- ordered Al0.75In0.25Se (No. 8): PET-OMat-S (machine-learned potential) (remark: doubtful: it includes the strain energy of another functional's geometry) alloy formation enthalpy from the P63/mmc parent compounds InSe and AlSe 5.162 meV per atom